{"compound": "MgN₂Si(101̄0) surface", "space_group": "R3̄m", "system": "4.1 Å film", "method": "PET-OMat-S (machine-learned potential)", "surface energy γ [J/m2]": 2.28}
{"compound": "LaO₈Ta₂Y", "space_group": "P2", "system": "P-on-O substitution (site 2 of 4), 1 in 16", "method": "DFT (PBE)", "total spin moment per cell [Bohr magnetons]": 1, "largest local spin magnetic moment μ_spin [Bohr magnetons]": 0.368}